Y3Rh2NiIn3 (space group P-62m) was studied in PET-OMat-S (machine-learned potential), where its minimum optical phonon frequency ω_min at the Γ point (imaginary modes negative) equals 75.10 1/cm. A Cd-for-Hg substitution in HgGeSe (space group P3m1, no. 156) (1 in 9) was studied in HSE06 hybrid DFT, where its DOS near EF (about ±0.4 eV) equals 0.164 states/eV per atom. Within PET-OMat-S (machine-learned potential), the (1 0 0) surface of Zr2Nb (space group P4/nmm, no. 129) (8.3 Å film) is found to have a surface energy γ of 1.65 J m⁻². Within PET-OMat-S (machine-learned potential), the (110) surface of Pt3Au (space group P4/mmm) (7.9 Å film) is found to have a surface energy γ of 1.61 J m⁻². The (100) surface of BiMnSe3 (space group P21/m) (12.0 Å film) was studied in mBEEF (remark: doubtful: it includes the strain energy of another functional's geometry), where its surface energy γ equals 0.00 J m⁻². Within r2SCAN+D3(BJ)-ATM, Cs2Rb2OBr2 (space group I4/mmm, no. 139) is found to have a calculated largest gap near EF of 1.344 eV and a calculated E_LUMO − E_HOMO of 1.344 eV. Cs2IrCl4Br2 (space group I4/mmm, no. 139) was studied in DFT-LDA, where its DOS near EF (about ±0.2 eV) equals 0.880 states/eV per atom, its spin polarisation of the electronic states near the Fermi level equals -60.82 % and its largest atomic spin magnetic moment equals 0.617 Bohr magnetons. A neutral missing Ge atom (site 5 of 5) in Si6CGe5 (space group Pm, no. 6) (24-atom cell) was studied in r2SCAN meta-GGA, where its DOS near EF (about ±0.4 eV) equals 0.169 states/eV per atom. The (100) surface of BaCrS2 (space group P4/nmm) (6.8 Å film) was studied in HISS, where its net spin moment equals 1.00 μB per atom. The (100) surface of ScPdAg (space group I4mm) (8.5 Å film) was studied in HSE06 hybrid DFT (remark: doubtful: it includes the strain energy of another functional's geometry), where its surface energy γ equals 1.47 J m⁻². Mn3Fe6SiGe2 (space group Immm) was studied in PET-OMat-S (machine-learned potential), where its volume equals 11.3 Å³ per atom. Within DFT-LDA, Pb3Sn2Se4Te (space group R3m, no. 160) (remark: doubtful: it includes the strain energy of another functional's geometry) is found to have an enthalpy of formation of -0.40 eV atom⁻¹. LaHf2Ir2 (space group I4/mmm) was studied in vdW-DF (remark: doubtful: it includes the strain energy of another functional's geometry), where its enthalpy of formation equals -0.92 eV atom⁻¹. Within DFT (PBEsol), the (1 0 0) surface of Be2Zn3SSe4 (space group I-4m2, no. 119) (3.8 Å film) is found to have an ionisation energy of 5.51 eV. Within HSE06 hybrid DFT, a Pt-for-Pd substitution (next to 6 Cu and 8 Pd) in Pd7Cu4Ga (space group P-3m1, no. 164) (1 in 21) (remark: doubtful: it includes the strain energy of another functional's geometry) is found to have a substitution energy of 0.11 eV. Within r2SCAN meta-GGA, Bi substituting for Sn in BeAg2SnSe4 (space group I-42m) (1 in 4) is found to have a unit-cell parameter a of 5.603 Å, a lattice parameter c of 12.62 Å, an average distance from the impurity site to the 4 nearest atoms of 2.763 Å and a ΔV_atom/V_atom of 1.180 %. Within r2SCAN meta-GGA, a Sn-for-Ge substitution in NaGeSbO5 (space group C2/c, no. 15) (1 in 6) is found to have a substitution energy of 1.21 eV. The (1 1 0) surface of MnNiSn (space group F-43m, no. 216) (10.2 Å film) was studied in r2SCAN meta-GGA, where its E_vac − EF equals 4.34 eV. Co2Ni8Zn (space group C2/m, no. 12) was studied in DFT (PBEsol), where its closest atom–atom distance equals 2.422 Å. Within DFT (PBEsol), a neutral Ta vacancy in TaNbC (space group P3m1) (27-atom cell) is found to have a DOS near EF (about ±0.4 eV) of 0.484 states/eV per atom. Within v2-sregTM, the (1 1 0) surface of MoRh2Al (space group P4/mmm, no. 123) (4.0 Å film) is found to have a DOS near EF (about ±0.2 eV) of 1.104 states/eV per atom. Within rVV10, a free-standing 2D crystal of SnSb3Te6 (space group Cm, no. 8) (1 layer) is found to have a cleaving energy of 0.49 J m⁻². Ag2SnSe2Te (space group Cmc2_1, no. 36) was studied in HSE06 hybrid DFT, where its unit-cell parameter a equals 12.95 Å, its b lattice parameter equals 7.648 Å, its lattice parameter c equals 7.280 Å, its density ρ equals 5.713 g/cm^3, its average nearest-neighbor distance ⟨dNN⟩ equals 2.609 Å and its closest atom–atom distance equals 2.511 Å. Within HSE06 hybrid DFT, an Ag-for-Mg substitution in MgPb3S4 (space group C2/m, no. 12) (1 in 6) is found to have a substitution energy of 3.14 eV.